Simulation summary

an O vacancy near the interface of amorphous Al2O3 on amorphous SiO2 (3.0 Å into the amorphous SiO2 from interface 2, at a site bonded to 2 Si) was studied in HSE06 (remark: one site in one model; a metastable level; not converged with the cell's size; this method missed its lab check; includes rebonding), where its vertical defect level above the valence band edge of amorphous Al2O3, charge state +1 to +2 equals 0.33 eV, its Franck-Condon relaxation energy in charge state +2 after the vertical transition from +1 equals 2.05 eV and its mass-weighted distortion ΔQ (+2/+1) equals 10.4 amu^½ Å.